{"compound": "titanium lead silicide Ti5PbSi2", "space_group": "I4/mcm, No. 140", "method": "r2SCAN", "volume [Å³ per atom]": 17}
{"compound": "FePd7", "space_group": "I4/mmm", "method": "PET-OMat-S (machine-learned potential)", "volume [Å³ per atom]": 15}